Simulation summary

Crystal	System	Theory	Remark	Result
gas-phase reaction Sn(iPr)4 → Sn(iPr)3 + iPr	-	a collision-limit estimate on PBE0-D3(BJ)	not checked against measurements	log10 of an upper bound on the high-pressure rate constant in s⁻¹ (200 °C) -5.9; log10 of an upper bound on the high-pressure rate constant in s⁻¹ (300 °C) -1.3; log10 of an upper bound on the high-pressure rate constant in s⁻¹ (400 °C) 2.0
AlH(CH₃)₂(ads) → AlH(CH₃)(ads) + CH₃(ads) on Al₃Sc(111) (Al/Sc termination, Al precoverage 16.4 nm⁻²)	supercell area of 1.16 nm²	rev-vdW-DF2	the surface itself rearranges; counts from the reactant's rearranged layer	Al-C distance in the transition state (breaking bond) 2.65 Å; magnitude of the transition state's imaginary frequency (rigid slab) 117 cm-1; zero-point correction to the forward barrier -0.02 eV
free pair of neutral cadmium and gold atoms	spin-polarized (unrestricted), lowest state found	scalar-relativistic Hartree-Fock	unlike r2SCAN's	net number of unpaired spins (0.5 Å apart) 3; net number of unpaired spins (1.2 Å apart) 3
gaseous AlO2	name: aluminium dioxide	ωB97M-V//ωB97X-D3(BJ)	-	O 2p share of the orbital emptied by vertical ionization 89 %; Al 3p share of the orbital emptied by vertical ionization 9 %; root-mean-square radius of the orbital emptied by vertical ionization 1.1 Å
third intermediate in the aqueous cleavage of the Ge-O bond of GeF3-OSiH3 (a cluster model of SiGe's oxide) by HF2⁻	3 further explicit waters, etchant at 1 mol/L, associative path; at this point: adduct	ωB97M-V/SMD//B3LYP-D4	-	Ge-O Wiberg bond order (bond to the leaving group) 0.42; intrinsic atomic orbital charge on the central Ge 1.88 e; intrinsic atomic orbital charge on the leaving O -0.84 e
isolated slab with 4 metal-atom layers built from bulk ferroelectric Pca21 Hf₀.₅Zr₀.₅O₂ in the (111) orientation	adsorbed OH⁻/H⁺ pairs at 1 per 45 Å² (anion on the positive face, cation on the negative), alternately stacked Hf and Zr planes, polar direction parallel to c	r2SCAN+rVV10	not checked against measurements; sensitive to the arrangement of H; the k-mesh can miss a band edge	ionisation energy (polarization's positive face) 6.58 eV; ionisation energy (polarization's negative face) 6.11 eV; electron affinity (polarization's positive face) 2.38 eV; electron affinity (polarization's negative face) 1.91 eV; calculated band gap (counting any surface states) 4.2 eV
gas-phase reaction SbBr3 + HF → SbFBr2 + HBr	-	transition-state theory on ωB97M(2)//PBE0-D3(BJ)	not checked against measurements; the barrier from the reactants' complex may be much higher	log10 of the rate per molecule in s⁻¹ under 100 Pa of the co-reactant (200 °C) -4.2; log10 of the rate per molecule in s⁻¹ under 100 Pa of the co-reactant (300 °C) -2.9; log10 of the rate per molecule in s⁻¹ under 100 Pa of the co-reactant (400 °C) -2.0
gas-phase reaction Ni(EtCp)2 + NH3 → Ni(EtCp)(NH2) + EtCpH	-	PBE0-D3(BJ)	not checked against measurements; the saddle lies below the separated products; the barrier from the reactants' complex may be much higher	activation enthalpy at 298 K (one step, from separated reactants) 114.8 kJ/mol; activation entropy at 298 K and 1 bar (one step, from separated reactants) -149 J/(mol K)